rhombohedral Zn5Pt2Pd2Rh (R-3m), spin polarization neglected; r²SCAN; shear modulus: 38 GPa; Young's modulus: 106 GPa
monoclinic germanium dioxide (GeO2) (P2/m); r2SCAN+rVV10; shear modulus: 44 GPa; Young's modulus: 109 GPa [observed: GeO2 (amorphous): shear modulus = 18 GPa; GeO2 (amorphous, vitreous): Young's modulus = 45 GPa (77 K)]